Simulation summary

Q: What does LMBJ give for trigonal PtNiBa2O6 (P3m1)?
A: The CBM effective mass is 2.86 mₑ.